Computed values

rutile-type iridium oxide, P = 3 GPa | DFT (r2SCAN) | bulk resistivity × MFP, c direction 15.95 10⁻¹⁶ Ω m²
NbRh3 (#221) | DFT (PBEsol) | mass density 11.74 g/cm³ | nearest-neighbor distance averaged over all atoms 2.718 Å | lattice constant a 3.844 Å | Nb-site bond length averaged over the 12 nearest neighbours 2.718 Å; vs observed: a = 3.865 Å (L1_2)